Simulation summary

r2SCAN with spin–orbit coupling run on ZnBe2Te3 (space group Cc), holes finished: Seebeck coefficient S at T = 600 K and doping concentration 1e+18 cm⁻³ = 545 μV K⁻¹, Seebeck coefficient S at T = 600 K and doping concentration 1e+19 cm⁻³ = 348 μV K⁻¹, Seebeck coefficient S at T = 600 K and doping concentration 1e+20 cm⁻³ = 168 μV K⁻¹, Seebeck coefficient S at T = 600 K and doping concentration 1e+21 cm⁻³ = 57 μV K⁻¹
r²SCAN run on orthorhombic SrPbGeO4 (space group P212121), at 300 kelvin finished: median mean free path of heat-carrying phonons = 36 nm, median group velocity of heat-carrying phonons = 2.0 km s⁻¹, median phonon lifetime (heat-carrying modes) = 16 ps
HSE06 with spin–orbit coupling run on monoclinic Hf3Pd4As4 (space group Pm) finished: thermopower S at 300 K (undoped, direction of third-highest electrical conductivity) = -21 μV K⁻¹, thermopower S at 600 K (undoped, direction of third-highest electrical conductivity) = -14 μV K⁻¹, thermopower S at 900 K (undoped, direction of third-highest electrical conductivity) = -3 μV K⁻¹
r²SCAN run on tetragonal holmium oxychloride (HoOCl) (space group P4/nmm) (remark: without LO-TO splitting) finished: ω_max(Γ) = 543 cm-1